DFT results

We ran LDA on the (100) surface of SrZnO2 (Pnma) (5.8 Å film) and found that its E_vac − E_VBM is 4.9 eV.

When a Ru-on-Ir substitution in cubic V6IrNi (Pm-3, cubic) (on 1 of 4 sublattice sites) is calculated with r²SCAN+rVV10, the energy of substitution is 0.9 eV.

We ran r²SCAN on the trigonal V2Ru (10-10) surface (P-3m1, trigonal) (10.9 Å slab) and found that its vacuum work function is 4.2 eV.

When BaSrCa2Sn2 (Pmn21) is calculated with LAK, the calculated E_gap is 0.5 eV.

When the tetragonal FeCo5Ni2 (100) surface (I4/mmm, tetragonal) (8.7 Å slab) is calculated with r²SCAN+rVV10, the vacuum work function is 4.6 eV.

When the hexagonal GdGa2 (11-20) surface (P6/mmm, hexagonal) (4.2 Å slab) is calculated with HSE12s, the net spin moment is 2.5 μ_B/atom.

We ran PBEsol+DMFT on inverse Heusler Mn2CoGe (F-43m, cubic) and found that its highest long-lived on-site d-electron moment in the paramagnetic (PM) phase is 2.793 Bohr magnetons and its highest instantaneous on-site magnetic moment of the d electrons is 3.113 Bohr magnetons.

We ran optB88-vdW on a two-dimensional crystal of orthorhombic WVS4 (Pmma, orthorhombic) (1 monolayer) and found that its vacuum work function is 6.1 eV.